{"compound": "BaSrNi2Sn2", "space_group": "Cm", "system": "+0.75% biaxial strain in the (001) plane", "method": "PET-MAD-S 1.6 (machine-learned potential)", "volume [Å³/atom]": 26.8}